Calculated properties

amorphous Ta<sub>2</sub>O<sub>5</sub> with 4.7×10¹⁴ OH/cm², reaction O-H* + MoO2(acac)2 → O-MoO2(acac)* + Hacac (MoO2(acac)2 = bis(acetylacetonato)dioxomolybdenum), 1.27 nm² periodic slab, gas held at 10 Pa
functional: transition-state theory on optB88-vdW//r²SCAN+rVV10
remark: r2SCAN+rVV10 missed its lab check on sticking probabilities; a higher saddle may lie on the way; a lower path may exist; one patch of a glass that a learned potential made; the slab has a lower form
common logarithm of the net per-site reaction rate in s⁻¹ at 150 °C, competition from other reactions ignored: 4.2
common logarithm of the net per-site reaction rate in s⁻¹ at 250 °C, competition from other reactions ignored: 4.1
common logarithm of the net per-site reaction rate in s⁻¹ at 350 °C, competition from other reactions ignored: 4.1
common logarithm of the net per-site reaction rate in s⁻¹ at 450 °C, competition from other reactions ignored: 4.0

elementary step CH<sub>3</sub>N(C)CH<sub>3</sub>* → CH<sub>3</sub>N(C)CH<sub>2</sub>* + H* at the Al/Co-terminated (110) surface of CoAl
functional: rev-vdW-DF2
stretched C-H bond length in the TS geometry (bond breaking): 1.44 Å
imaginary frequency of the transition state (magnitude, rigid slab): 963 cm^-1
transition-state net Bader charge of the adsorbate: -0.70 e
zero-point energy correction to the forward activation energy: -0.18 eV

non-crystalline Si<sub>3</sub>N<sub>4</sub> with 4.3 surface NH<sub>2</sub> and 4.3 surface NH per square nanometer, reaction [CO2]H* + RuO4 → [CO2]ORuO2(OH)* at a full inhibitor layer of HCOOH (bound by HCOOH + NH2* → CHO2* + NH3; 4.3 per nm²), less one molecule per cell,, 1.16 nm² of surface per supercell
functional: HSE06-D3(BJ)//r²SCAN+rVV10
remark: not checked against measurements; its edge-sharing tetrahedra may be unusually reactive; one patch of a glass that a learned potential made; the slab has a lower form
transition-state energy relative to the separated reactants: 0.15 eV
energy barrier with respect to the adsorbed state: 0.76 eV
reaction energy from the separated reactants to the adsorbed products: -3.06 eV

N-for-O substitution in amorphous In-Zn oxide with 1 In to every 1 Zn, Fermi level at the conduction band edge, reference states ½N<sub>2</sub> and ½O<sub>2</sub>, oxygen site with original nearest neighbors Zn (1.95 Å) and In (2.05, 2.11 Å)
functional: DFT-r2SCAN
remark: a learned potential made the glass; not checked against measurements, and a related check on crystals missed; one site in one model
E<sub>f</sub> (q = +1): 4.50 eV
E<sub>f</sub> (q = -1): 4.25 eV

hydroxylated α-Al<sub>2</sub>O<sub>3</sub> (0001) facet with bridge-bonded OH at a surface concentration of 15.3/nm², surface O atom (bonded to H and 2 Al, and to Zr of the adsorbate; donating 2 H bonds to O; level with the adsorbate-free surface's top heavy atom; one of 2 alike) beside the adsorbed product of the step O-H* + ZrCl4 → O-ZrCl3* + HCl, coverage = 0.73/nm2
functional: r²SCAN on r²SCAN+rVV10 geometries
remark: the product may have lower forms
initial-state Bader charge of O (no core hole): -1.50 e
q<sub>Bader</sub>(O) with the core hole (hole charge included): -0.96 e
initial-state O 1s CLS range over like atoms (max − min): 0.35 eV

ligand detachment step on Mo(110) (Mo((CH<sub>3</sub>)<sub>3</sub>CN)(N(CH<sub>3</sub>)<sub>2</sub>)* → (CH<sub>3</sub>)<sub>3</sub>CN* + Mo(N(CH<sub>3</sub>)<sub>2</sub>)*)
functional: optB88-vdW//rev-vdW-DF2
remark: this method puts whole depositions too far uphill
energy change of the surface reaction, each species adsorbed on its own: -0.13 eV

H transfer to the surface (H<sub>2</sub>O* → OH* + H*) on the Si-terminated CoSi<sub>2</sub>(111) slab with a preadsorbed O layer of 10.8 atoms nm⁻², slab area 1.12 × 10⁻¹⁴ cm² per cell
functional: harmonic transition-state theory on r²SCAN+rVV10//rev-vdW-DF2
remark: the same calculation in rev-vdW-DF2 missed its lab check on clean surfaces' barriers; the surface itself rearranges; the layer rearranges into a lower form than its reference; the layer has a lower arrangement that the search missed; the barrier may be too high, as the path starts above the reactants' lowest state; counts from the reactant's rearranged layer; the top may be too high, as its layer is in a higher form than the reactant's; may include a further rebuilding of the surface; may be too fast, as any rise to the separated fragments isn't counted
log10 k<sub>fwd</sub> (s⁻¹) at 200 °C: -3.1
log10 k<sub>fwd</sub> (s⁻¹) at 300 °C: -0.3
log10 k<sub>fwd</sub> (s⁻¹) at 400 °C: 1.6

low-density amorphous InGaZnO<sub>4</sub> (5.24 g/cm³), Zn atom (bonded to 4 O; 2.52 Å from the defect) at interstitial H (charge -1; as a hydroxyl; nearest metals Ga at 2.4 Å, Zn at 2.5 Å, Ga at 3.1 Å, Ga at 3.6 Å and Zn at 3.6 Å)
functional: DFT-r2SCAN
remark: such values missed their lab check; a learned potential made the glass; it may ionize in a larger cell; metals trap two of the electrons, and in HSE06 such forms are almost never as stable as charge +1; includes a lasting rearrangement of the glass
electric quadrupole interaction constant C_Q(⁶⁷Zn): 20.2 MHz
quadrupolar asymmetry parameter η<sub>Q</sub>: 0.72

polar o-phase (Pca21) HfO<sub>2</sub> (111) film with 5 layers of metal ions and vacuum on both sides, ε<sub>biaxial</sub> = -1.5%, bare slab, polar axis ∥ [001]
functional: r²SCAN+rVV10
remark: not checked against measurements; the k-mesh can miss a band edge
electron affinity (EA) based on the bulk conduction band edge, on the face with positive polarisation charge: 1.26 eV
bulk-referenced electron affinity (negative polarization face): 3.71 eV

elementary step CH<sub>3</sub>NH* → CH<sub>3</sub>N* + H* at the Ni/Si-terminated (111) surface of NiSi
functional: RPBE//rev-vdW-DF2
transition-state energy relative to the adsorbed reactant: 0.95 eV

dissociation step *SiFCH<sub>3</sub> → *CH<sub>3</sub> + *SiF on the (0001) facet of Ru
functional: harmonic transition-state theory on r²SCAN+rVV10//rev-vdW-DF2
remark: the same calculation in rev-vdW-DF2 missed its lab check on barriers
log10 k<sub>fwd</sub> (s⁻¹) at 200 °C: 10.2
log10 k<sub>fwd</sub> (s⁻¹) at 300 °C: 10.5
log10 k<sub>fwd</sub> (s⁻¹) at 400 °C: 10.8
base-10 logarithm of the per-site reverse rate constant in s⁻¹ at 300 °C and unit coverages: 6.0

HCO<sub>3</sub>⁻ in water, singlet, protonated at O; ligand, in any protonation state: carbonate
functional: ωB97M-V/SMD//B3LYP-D4 with no outer waters
HOMO eigenvalue: -9.707 eV
LUMO eigenvalue (state may have diffuse character): 1.004 eV
continuum solvation free energy ΔG<sub>solv</sub>: -300.4 kJ mol⁻¹
magnitude of the dipole moment with the center of mass as origin: 4.53 D